Calculated properties

Formula; Space group; System; Functional; Result
O6SnTeZn; P312, #149; lattice parameters set to CdSnTeO6 values; r2SCAN; calculated bandgap energy 1.7 eV
ordered AlP0.8As0.2; I-4m2, #119; at a pressure of 4 GPa; revTPSS; V/N 20 Å3/atom